| Formula | Symmetry | Method | Volume per atom [A^3/atom] |
|---|---|---|---|
| tetragonal CoGa₅Lu | #123 | DFT-PBEsol | 16.1 |